DFT results

Formula	Space group	System	Functional	Remark	Result	observed
ordered KBa1.5Sr1.5(11-20) surface	R3m	7.1 Å slab	PBE	-	surface energy 0.2 J/m²	-
chalcopyrite LiInSe2	-	neutral Se-on-Li antisite defect, supercell size: 32 atoms	SCAN	-	calculated energy gap between occupied and unoccupied states 0.217 eV	-
In2 O8 Ta1 V1	Amm2	-	PBE	-	E_form -2.1 eV atom⁻¹	-
ordered HgSe0.4Te0.6(100) surface	C2	5.1 Å slab	PBE	-	minimum interatomic distance 2.479 Å	-
bcc Cr(001) surface	-	9.8 Å slab	vdW-DF2	doubtful	work function 3.5 eV	Cr (α, bcc, Im-3m): work function 4.5 eV
InAlN2	P3m1	(11-20) surface, 9.8 Å film	PBE	doubtful: it includes the strain energy of another functional's geometry	surface energy 1.3 J/m²	-
Li2BiAsO6	R3	-	SCAN	-	E_form -1.5 eV atom⁻¹	-
B2 C1 S1(11-20) surface	R3m	4.3 Å slab	PBEsol	-	work function 4.8 eV	-
Pd2Au3	C2/m	-	LDA (VWN)	doubtful	DOS near E_F (about ±0.2 eV) 0.414 states/eV per atom	-
As1 Cd2 P3 Sn2	C2	-	revPBE	-	calculated width of the largest electronic gap close to E_F 0.231 eV; calculated energy gap between occupied and unoccupied states 0.231 eV	-
Cu2 Zn1(100) surface	C2/m	11.8 Å slab	LDA	doubtful: it includes the strain energy of another functional's geometry	surface energy 1.7 J/m²	-
ordered Hf0.5Zr0.5O2	-	thin (001)-oriented layer, approximately 8 Å in thickness, {101}-oriented in the parent tetragonal frame, selenium in place of the outermost oxygen	LDA	-	ionization potential (IP) 6.6 eV	-